Calculated properties

PBEsol ΔSCF on r2SCAN+rVV10 geometries run on Si(100)-(2×1), with one H on each dimer atom, C atom (in C5H9O2; bonded to H and 2 C) of reacted acetylacetone (enol) (turned into C5H9O2 (with H from the slab, on Si)), coverage 0.85 per nm² (remark: other products may be lower) finished: C 1s XPS binding energy referred to the vacuum level of the surface before adsorption and calibrated to a single measured peak = 288.41 eV
r2SCAN+rVV10 run on one H2 molecule on free-standing monolayer h-BN with a divacancy, in its physisorption well (remark: the molecule can also react with the sheet) finished: theoretical zone-center energy gap in a periodic sheet of 70 atoms = 2.34 eV
ωB97M-V//r2SCAN+rVV10 run on amorphous SiO2 surface with an OH density of 4.1 nm⁻², reaction O-H* + HfCpCl3 → O-HfCl3* + CpH (HfCpCl3 = trichloro(cyclopentadienyl)hafnium) at a full inhibitor layer of acetic acid (bound by AcOH + OH* → C2H3O2* + H2O; 3.4 per nm²), 1.45 nm² cell (remark: not checked against measurements; one patch of a glass that a learned potential made; the slab has a lower form) finished: apparent barrier (transition state vs. separated reactants) = 1.62 eV, transition-state energy relative to the adsorbed state = 2.63 eV, change in transition-state energy due to the inhibitor (inhibited − uninhibited, most favorable site on each) = 1.51 eV, reaction energy from the separated reactants to the adsorbed products = -0.72 eV, reaction energy between isolated reactants and isolated products = 0.02 eV
r2SCAN meta-GGA run on TiN (space group Fm-3m), Si migration by the vacancy mechanism, on Ti's site, paired with a vacancy of Ti (remark: this method missed its lab check) finished: Q at fixed vacancy concentration = 3.32 eV
HSE06 (relaxed in HSE06) run on an O vacancy in amorphous In-Ga oxide (In:Ga = 1:2), 180-atom sample no. 2 (remark: a learned potential made the glass; not checked against measurements; corrected for the glass's own relaxation) finished: activation energy for long-range migration out of the deepest trap site, charge +2 = 1.62 eV
PBEsol ΔSCF on r2SCAN+rVV10 geometries run on bare α-Al2O3 (0001) substrate, surface Al atom (bonded to 3 O, and to I of the adsorbate; 0.8 Å above the adsorbate-free surface's top heavy atom; one of 3 alike) beside reacted SiI4 (split into I3Si (on Al and O) and I (on Al)), coverage 0.73 per nm² (remark: its lab check passed, but had no case like this; other products may be lower) finished: ΔE_B(Al 2p3/2) relative to the substrate line = 0.22 eV
CCSD(T)//ωB97X-D3(BJ) run on the gas-phase dissociative electron attachment e⁻ + SiClBr2I → SiBr2I + Cl⁻ (remark: not checked against measurements) finished: thermochemical onset at 0 K = 0.90 eV
ωB97M-V//ωB97X-D3(BJ) run on gaseous Ru(C2H4)(CO)2, name: dicarbonyl(ethylene)ruthenium finished: Ru 4d contribution to the hole orbital after ionisation without geometry relaxation = 78 %, C 2p contribution to the hole orbital after ionisation without geometry relaxation = 11 %, O 2p contribution to the hole orbital after ionisation without geometry relaxation = 8 %, RMS radius of the vertically ionized orbital = 1.4 angstrom
r2SCAN meta-GGA run on monoclinic hafnia, point defect N_i, net spin 0 μB at charge +3 and 1 μB at charge +2 (remark: a lower electronic state was found; such values missed their lab check) finished: emission FWHM at 0 K for electron capture in charge state +3 = 0.57 eV
HISS run on vacant O site in amorphous In–Ga–Zn oxide (In:Ga:Zn = 4:2:3), 168-atom sample no. 1, Fermi level at the conduction band minimum, against ½O2 (remark: a learned potential made the glass; not checked against measurements; corrected for the glass's own relaxation) finished: formation energy E^f[X^q] of the lowest-energy site, q = +2 = 2.69 eV
transition-state theory with Eckart tunneling on CCSD(T)//ωB97X-D3(BJ) run on gas-phase ligand exchange between Si(CH3)4 and SiH2Cl2 to form SiCl(CH3)3 and SiH2ClCH3 (remark: not checked against measurements) finished: log10 rate constant (cm3 molecule-1 s-1, 100 °C, high-P limit) = -48.6, log10 rate constant (cm3 molecule-1 s-1, 200 °C, high-P limit) = -41.5, log10 rate constant (cm3 molecule-1 s-1, 300 °C, high-P limit) = -36.8, log10 rate constant (cm3 molecule-1 s-1, 400 °C, high-P limit) = -33.5
r2SCAN+rVV10//rev-vdW-DF2 run on the reaction CH3C(O)2CHC(CH3)O* → acac* + O* on Mo(111), acac: acetylacetonate (remark: not checked against measurements) finished: reaction energy at infinite separation of the adsorbed species = -0.72 eV
ωB97M(2)//PBE0-D3(BJ) run on gas-phase reaction NbF5 + H2O → NbF4(OH) + HF (remark: not checked against measurements; the saddle lies below the separated products; the barrier from the reactants' complex may be much higher) finished: one-step activation enthalpy at 298 K relative to the separated reactants = 9.8 kJ/mol
rev-vdW-DF2 run on CH3NH(a) → CH3N(a) + H(a) on the Ni(111) facet finished: N-H bond length in the transition state (breaking bond) = 1.32 angstrom, imaginary frequency of the transition state (magnitude, rigid slab) = 966 cm^-1, net atomic Bader charges summed over the adsorbate in the transition state = -0.45 e, zero-point energy correction to the forward activation energy = -0.20 eV
r2SCAN with a full core hole run on a-InGaZnO4 cooled at a rate of 3 × 10¹² K/s, O atom (neighbours In at 2.09 Å (which has 4 O), In at 2.16 Å (6 O), In at 2.17 Å (6 O), In at 2.39 Å (6 O)), defect-free, quenched sample 3, 1 eV broadening, energy scale calibrated to ZnO's measured peak (remark: not checked against measurements; a learned potential made the glass) finished: oxygen K-edge photoabsorption cross section at peak 1 of 4 = 0.89 Mb, O K-edge XAS peak cross-section (peak 2 of 4) = 0.84 Mb, σ_abs at the 3rd of 4 O K-edge peaks = 0.84 Mb, O K-edge XAS peak cross-section (peak 4 of 4) = 0.37 Mb
r2SCAN meta-GGA run on NiSi (nickel monosilicide) (space group Pnma), freestanding 1.84 nm (010) film, 11 atomic layers, with 3.5 F atoms/nm² adsorbed in an ordered layer on the top face finished: relaxed d_1,2 (top layer = 1) = 1.518 angstrom, relaxed d_2,3 (top layer = 1) = 1.656 angstrom, relaxed d_3,4 (top layer = 1) = 1.663 angstrom
HSE06 (partly with r2SCAN force constants) + T-matrix and Boltzmann transport run on bixbyite In2O3 (space group Ia-3), Ge on In's site, S6-symmetric In site, charge +1, no free-carrier scattering, 1e20 defects/cm³ (remark: the same calculation in r2SCAN missed its lab check on dopants that give free carriers; the defect's scattering is probably a little low) finished: suppression of the phonon thermal conductivity at room temperature = 4.2 %, increase in thermal resistivity at room temperature = 3.4 m K/kW
RPBE ΔSCF on r2SCAN+rVV10 geometries run on clean RuAl(110), Sn atom (in C6H18N3Sn; bonded to 3 N, and to Ru of the surface) of reacted Sn(NMe2)4 (split into C6H18N3Sn (on Al and Ru) and C2H6N (on Al and Ru)), coverage 1.00 per nm² (remark: its lab check passed, but had no case like this; its calibration, in a metal, may not carry over; other products may be lower) finished: Sn 3d5/2 binding energy (referenced to the Fermi level, calibrated to one measured line) = 485.26 eV
r2SCAN-D4//PBE0-D3(BJ) run on gas-phase reaction GeH3(NMe2) → GeH2(NMe2) + H finished: bond dissociation energy at 298 K (as an enthalpy) = 313.7 kJ/mol
r2SCAN-D4//ωB97X-D3(BJ) run on gaseous PtOCl2(CO) (remark: the singlet is spin-contaminated, so the true gap may be twice this; strong spin-orbit coupling is left out) finished: relative energy of the singlet (triplet taken as zero) = 32.0 kJ/mol
harmonic transition-state theory on optB88-vdW//rev-vdW-DF2 run on the reaction CH2CH* → CH2* + CH* on Mo/N-terminated β-Mo2N(001) (remark: the same calculation in rev-vdW-DF2 missed its lab check on barriers) finished: log10 of the forward rate coefficient in s⁻¹ at 200 °C = 4.9, log10 of the forward rate coefficient in s⁻¹ at 300 °C = 6.3, log10 of the forward rate coefficient in s⁻¹ at 400 °C = 7.3, log₁₀(k_−1/s⁻¹), reverse step, per site with θ = 1 for each reacting adsorbate, T = 300 °C = 1.4
rev-vdW-DF2//r2SCAN+rVV10 run on amorphous WO3 with 4.1 OH per nm² (a model of tungsten's native oxide), bis(tert-butylimido)bis(dimethylamido)molybdenum adsorbed, 1.46 nm² cell (remark: not checked against measurements; one patch of a glass that a learned potential made) finished: molecular adsorption energy (negative if bound) = -1.18 eV
RPBE on rescaled r2SCAN geometries run on AuAl2 (purple plague) (space group Fm-3m), hydrogen trapped by the aluminum vacancy, H next to 1 Au and 1 Al (remark: not checked against measurements) finished: interstitial H–vacancy binding energy without zero-point correction (positive = attractive) = 0.69 eV, trapping energy of interstitial hydrogen at the vacancy (positive if trapping is favourable, including r2SCAN zero-point energy) = 0.71 eV
r2SCAN on r2SCAN+rVV10 geometries run on Al substituting for Hf paired with an O vacancy at the 180° domain wall on (110) in polar orthorhombic (Pca2₁) HfO2, with the tetragonal pattern reversed and the polar layers in register, charge +1, defect at (0, 0, 0) and (0.25, -0.25, 0.25) of the non-polar parent's cell, 3-fold O site, one defect per 73 Å² of wall, wall moving with oxygen crossing the cation plane (remark: not checked against measurements; depends on the cell's width) finished: pristine-wall migration barrier for the same area of wall = 0.283 eV
r2SCAN-D4//ωB97X-D3(BJ) run on gas-phase dissociative ionization e⁻ + Hf(MeCp)(NMe2)2 → Hf(MeCp)(NMe2) + NMe2⁺ + 2 e⁻ (remark: not checked against measurements; a ground state's spin is unsure; the ion is taken intact, though it has a lower isomer) finished: thermochemical onset at 0 K = 12.51 eV
CCSD(T)//ωB97X-D3(BJ) run on gas-phase ion-pair formation e⁻ + B(iPr)Cl2 → BCl2⁻ + iPr⁺ + e⁻ (remark: not checked against measurements) finished: thermochemical onset at 0 K = 10.23 eV
DD-r2SCAN run on beta-gallium(III) oxide, C_O-Si_Ga complex, in its lowest form at each charge (remark: the supercell may bias an open shell's anisotropy; not checked against measurements) finished: algebraically smallest eigenvalue of P_ij, the elastic dipole tensor, in the 0 charge state (positive if the crystal expands) = -4.8 eV, intermediate eigenvalue of the elastic dipole tensor in charge state 0 (positive for lattice expansion) = 0.6 eV, largest principal value of the elastic dipole tensor in charge state 0 (positive for lattice expansion) = 4.1 eV
r2SCAN meta-GGA run on amorphous multicomponent oxide with In, Ga and Zn cations in a mole ratio of 2:2:1, Ga atom (bonded to 4 O; 3.16 Å from the defect) at interstitial H (charge +1; as a hydroxyl; nearest metals Ga at 2.3 Å, Zn at 2.6 Å, Ga at 2.9 Å, In at 3.1 Å and Ga at 3.2 Å) (remark: such values missed their lab check; a learned potential made the glass; includes a lasting rearrangement of the glass) finished: C_Q (e²qQ/h) of ⁷¹Ga = 19.9 MHz, quadrupolar asymmetry parameter η_Q = 0.36
r2SCAN+rVV10 run on one Re atom on free-standing monolayer 1H-WSe2 with two Se vacancies, one in each face and as close as they can be, where it lands finished: Bader effective charge of Re, positive for electron loss = -0.30 e, site-projected moment of Re (Hirshfeld scheme) = 0.57 μB, total magnetization = 1 μB, shortest Re–W interatomic distance = 2.39 angstrom
r2SCAN+rVV10 run on clean Ge(001)-2×1, reaction SiH3CH3(g) → SiH2CH3* + H* (dissociative adsorption) at the two atoms of one dimer (bare Ge and bare Ge), 2.56 nm² cell finished: interatomic distance of the newly created Si-Ge bond in the reaction product = 2.38 angstrom, interatomic distance of the newly created H-Ge bond in the reaction product = 1.54 angstrom
r2SCAN ΔSCF on r2SCAN+rVV10 geometries run on bare W(110), surface W atom (bonded to 10 W, and to Al of the adsorbate; level with the adsorbate-free surface's top heavy atom; one of 2 alike) beside reacted AlMe2(OiPr) (split into C4H10AlO (on W) and CH3 (on W)), coverage 0.88 per nm² (remark: its lab check passed, but had no case like this; other products may be lower) finished: W 4f7/2 binding energy (referenced to the Fermi level, calibrated to one measured line) = 30.96 eV, ΔE_B(W 4f7/2) relative to the substrate line = -0.43 eV, W 4f7/2 CLS in the initial-state approximation, relative to the substrate peak = -0.31 eV, final-state term of ΔE_B(W 4f7/2) relative to the substrate peak = -0.12 eV
RPBE on rescaled rev-vdW-DF2 geometries run on inward diffusion of H at the Rh(100) surface, 1.7 H atoms/nm², from its most stable site on the surface to that up to 2.15 Å deep finished: E_a (overall, without ZPE) = 1.07 eV